Computed values

Within PET-MAD-S 1.6 (machine-learned potential), the (11-20) surface of WC-type NbN in P-6m2 (7.3 Å film) is found to have a surface energy of 3.30 J/m^2.
The (001) surface of Na4SnS4 in P-421c (13.9 Å film) was studied in r²SCAN (remark: doubtful: it includes the strain energy of another functional's geometry), where its surface energy equals 0.43 J/m^2.